Q: What does HSE06 give for an N vacancy near the interface of Si3N4 on Si(001) (3.7 Å into the amorphous Si3N4 from interface 1, at a site bonded to 3 Si) (remark: one site in one model; this method missed its lab check)?
A: The U_eff (q = 0) is 0.14 eV.

Q: What does HSE06 give for self-trapped holes (a peroxide at charge +2) in amorphous In-Ga oxide (In:Ga = 1:2) (on atoms within a few Å of an O site at the top of the valence band, originally bonded to Ga at 1.85 Å, Ga at 1.89 Å, Ga at 1.92 Å) (remark: a learned potential made the glass; not checked against measurements, and a related check on crystals missed; a single hole may be bound too weakly; one site in one model)?
A: The effective correlation energy U is -0.87 eV.

Task: estimate the HISS result for N_O in low-density a-InGaZnO4 (4.75 g/cm³) (on a fourfold-coordinated O site with Zn (1.95, 2.00, 2.05 Å) and In (2.06 Å) neighbors in the pristine host) (remark: a learned potential made the glass; not checked against measurements, and a related check on crystals missed; a single hole may be bound too weakly; one site in one model).
Answer: effective correlation energy U 0.01 eV

Q: What does HSE06 (relaxed in HSE06) give for self-trapped holes (peroxide, charge state +2) in amorphous In-Zn-O (In:Zn = 5:1) (on atoms within a few Å of an O site at the top of the valence band, originally bonded to Zn at 1.94 Å, In at 2.08 Å, In at 2.11 Å, Zn at 2.18 Å) (remark: a learned potential made the glass; not checked against measurements, and a related check on crystals missed; one site in one model)?
A: The effective correlation energy U is -1.54 eV.

Q: What does HISS give for N on O's site in amorphous In-Ga-Zn oxide (In:Ga:Zn = 1:3:2) (at an O site originally bonded to Ga at 1.82 Å, Zn at 1.99 Å, Zn at 2.00 Å, Zn at 2.02 Å) (remark: a learned potential made the glass; not checked against measurements, and a related check on crystals missed; a single hole may be bound too weakly; one site in one model)?
A: The effective correlation energy U is -0.40 eV.

Task: estimate the r2SCAN result for an O vacancy near the interface of a HfO2 and SiO2 bilayer on Si(110), HfO2 outermost (interface 2: first SiO2/HfO2 interface, depth in amorphous HfO2: 4.8 Å, nearest neighbors of site: 3 Hf) (remark: one site in one model; not converged with the cell's size; a lower structure may be missing; the same calculation in HSE06 missed its lab check).
Answer: U_eff (q = +1) 0.18 eV

Task: estimate the HISS result for interstitial O in amorphous In-Zn oxide (In:Zn = 1:3) (at a site where it rests at charge 0 as a peroxide ion, with O bonded to Zn at 2.06 Å, Zn at 2.06 Å, In at 2.40 Å, and O bonded to Zn at 1.96 Å, Zn at 2.16 Å, Zn at 2.24 Å) (remark: a learned potential made the glass; not checked against measurements, and a related check on crystals missed; a single hole may be bound too weakly; one site in one model; includes a lasting rearrangement of the glass; a lower form of another sort isn't counted).
Answer: effective correlation energy U -2.11 eV

Task: estimate the HSE06 result for a Ge DB with three Ge back bonds near the nitrided-GeO2/Ge(001) interface (at a depth of 0.9 Å in the Ge from interface 2) (remark: one site in one model; this method failed its lab check on Si and SiC).
Answer: U_eff (q = 0) 0.40 eV

Q: What does TASK give for an O vacancy near the Al2O3/4H-SiC(0001) interface (a-Al2O3/4H-SiC(000-1) C-face, interface 2, 5.3 Å into the a-Al2O3, site bonded to 3 Al) (remark: one site in one model; not converged with the cell's size; a lower structure may be missing; the same calculation in HSE06 missed its lab check)?
A: The U_eff (q = +1) is -0.66 eV.

Task: estimate the r2SCAN result for O interstitial in an amorphous In-Zn mixed oxide (In:Zn = 1:1 by moles of metal) (at a site where it rests at charge 0 as a peroxide ion, with O bonded to Zn at 1.94 Å, In at 2.22 Å, Zn at 2.38 Å, and O bonded to Zn at 1.95 Å, In at 2.28 Å, Zn at 2.47 Å) (remark: a learned potential made the glass; not checked against measurements, and a related check on crystals missed; a single hole may be bound too weakly; one site in one model).
Answer: effective correlation energy U -0.06 eV

Task: estimate the HISS result for interstitial H near the interface of Al2O3 on As-terminated In0.5Ga0.5As(001) (1.6 Å into In0.5Ga0.5As, measured from its bottom As-terminated (001) boundary with Al2O3 (interface 2), bonds to As: 1 at q = +1, 1 at q = -1) (remark: one site in one model; not converged with the cell's size; the same calculation in HSE06 missed its lab check).
Answer: U_eff (q = 0) -0.11 eV

Task: estimate the r2SCAN result for N occupying the oxygen site in amorphous 2:1:1 In-Ga-Zn oxide (site: O, original bond lengths: O–Zn 1.99 and 2.02 Å, O–In 2.15 and 2.17 Å) (remark: a learned potential made the glass; not checked against measurements, and a related check on crystals missed; a single hole may be bound too weakly; one site in one model; the holes would rather be in the valence band).
Answer: effective correlation energy U 0.85 eV